{"compound": "Zr3Fe", "space_group": "Cmcm", "method": "HSEsol", "electronic density of states near the Fermi level (within about 0.2 eV) [states/eV per atom]": 0.907}
{"compound": "Sc2PdCuAl4", "space_group": "Amm2", "system": "(010) surface, 10.3 Å film", "method": "r2SCAN+rVV10", "electronic density of states near the Fermi level (within about 0.2 eV) [states/eV per atom]": 0.435}
{"compound": "NiAgCu2", "space_group": "R3m", "system": "(11-20) surface, 3.9 Å film", "method": "HISS", "electronic density of states near the Fermi level (within about 0.2 eV) [states/eV per atom]": 0.237, "spin polarization around the Fermi energy [%]": -3.57, "largest local magnetic moment (spin contribution) [μB]": 0.995}
{"compound": "(010)-oriented Co2Ge3 surface", "space_group": "C2/c", "system": "d_slab = 7.4 Å", "method": "DFT (PBEsol)", "electronic density of states near the Fermi level (within about 0.2 eV) [states/eV per atom]": 0.444}
{"compound": "Ba2MgAu6Al", "system": "(11-20) slab, film thickness ~10 Å, plane indexed on the ordered lattice, Pt replacing the outermost Au atoms", "method": "DFT (PBEsol)", "electronic density of states near the Fermi level (within about 0.2 eV) [states/eV per atom]": 0.327}
{"compound": "LaZn2In", "system": "(001) slab, film thickness ~8 Å, plane indexed on the ordered lattice, Cd replacing the outermost In atoms", "method": "BEEF-vdW", "electronic density of states near the Fermi level (within about 0.2 eV) [states/eV per atom]": 0.862}
{"compound": "(010)-oriented InTeS surface", "space_group": "Cmcm", "system": "d_slab = 13.8 Å", "method": "DFT (PBEsol)", "electronic density of states near the Fermi level (within about 0.2 eV) [states/eV per atom]": 0.723}
{"compound": "(11-20)-oriented MnNiSn surface", "space_group": "P6_3/mmc", "system": "d_slab = 6.5 Å", "method": "DFT (r2SCAN)", "electronic density of states near the Fermi level (within about 0.2 eV) [states/eV per atom]": 0.560, "spin polarization around the Fermi energy [%]": -27.88, "largest local magnetic moment (spin contribution) [μB]": 4.197}
{"compound": "HfZr2Cu", "space_group": "P4/mmm", "method": "optB88-vdW", "electronic density of states near the Fermi level (within about 0.2 eV) [states/eV per atom]": 0.803, "Fermi velocity averaged over the Fermi surface [10⁵ m/s]": 2.905}
{"compound": "U2Ni2In", "space_group": "P4/mbm", "method": "BEEF-vdW", "electronic density of states near the Fermi level (within about 0.2 eV) [states/eV per atom]": 2.195, "spin polarization around the Fermi energy [%]": 58.71, "largest local magnetic moment (spin contribution) [μB]": 1.664}
{"compound": "(010)-oriented Y6Zn5Al surface", "space_group": "Cmmm", "system": "d_slab = 22.5 Å", "method": "hybrid DFT (HSE06)", "electronic density of states near the Fermi level (within about 0.2 eV) [states/eV per atom]": 0.667}
{"compound": "RhPt3", "space_group": "I4/mmm", "method": "HSE12s", "electronic density of states near the Fermi level (within about 0.2 eV) [states/eV per atom]": 1.308, "Fermi velocity averaged over the Fermi surface [10⁵ m/s]": 3.911}
{"compound": "Sr6RhSb2", "system": "(10-10) slab, film thickness ~8 Å, plane indexed on the ordered lattice, Ba replacing the outermost Sr atoms", "method": "DFT (r2SCAN)", "electronic density of states near the Fermi level (within about 0.2 eV) [states/eV per atom]": 0.606}
{"compound": "(010)-oriented La3Ni2Ge2 surface", "space_group": "Immm", "system": "d_slab = 8.6 Å", "method": "r2SCAN+rVV10", "electronic density of states near the Fermi level (within about 0.2 eV) [states/eV per atom]": 0.731}
{"compound": "Cr2CoB2", "space_group": "P4/mbm", "method": "hybrid DFT (HSE06)", "electronic density of states near the Fermi level (within about 0.2 eV) [states/eV per atom]": 0.135, "spin polarization around the Fermi energy [%]": 23.50, "largest local magnetic moment (spin contribution) [μB]": 1.961}
{"compound": "(0001)-oriented Pt3Al2 surface", "space_group": "P6_3/mmc", "system": "d_slab = 13.0 Å", "method": "DFT (r2SCAN)", "electronic density of states near the Fermi level (within about 0.2 eV) [states/eV per atom]": 0.317}
{"compound": "Hf2NiP", "space_group": "P21/m", "system": "(010) surface, 7.1 Å film", "method": "hybrid DFT (HSE06)", "electronic density of states near the Fermi level (within about 0.2 eV) [states/eV per atom]": 0.573}
{"compound": "(10-11)-oriented PtAg2 surface", "space_group": "P-3m1", "system": "d_slab = 9.2 Å", "method": "hybrid DFT (HSE06)", "remark": "doubtful", "electronic density of states near the Fermi level (within about 0.2 eV) [states/eV per atom]": 0.287}
{"compound": "Sr4ZnIn3", "space_group": "P4/mmm", "method": "DFT (r2SCAN)", "electronic density of states near the Fermi level (within about 0.2 eV) [states/eV per atom]": 0.628}
{"compound": "(010)-oriented La5YSb6 surface", "space_group": "C2/m", "system": "d_slab = 6.8 Å", "method": "hybrid DFT (HSE06)", "remark": "doubtful", "electronic density of states near the Fermi level (within about 0.2 eV) [states/eV per atom]": 0.322}
{"compound": "Ba5Ga", "space_group": "P4/mmm", "method": "DFT (r2SCAN)", "electronic density of states near the Fermi level (within about 0.2 eV) [states/eV per atom]": 1.411}
{"compound": "SnAs", "system": "(110) slab, ~12 Å thick, outermost Sn replaced by Si", "method": "WC", "remark": "doubtful", "electronic density of states near the Fermi level (within about 0.2 eV) [states/eV per atom]": 0.368}
{"compound": "(010)-oriented LaPtAuAl5 surface", "space_group": "Imm2", "system": "d_slab = 10.9 Å", "method": "DFT (r2SCAN)", "remark": "doubtful", "electronic density of states near the Fermi level (within about 0.2 eV) [states/eV per atom]": 0.395}
{"compound": "GdPtSi", "system": "(110) film, about 7 Å thick, with Au for the outermost Pt", "method": "DFT (r2SCAN)", "electronic density of states near the Fermi level (within about 0.2 eV) [states/eV per atom]": 0.603, "spin polarization around the Fermi energy [%]": 11.74, "largest local magnetic moment (spin contribution) [μB]": 6.876}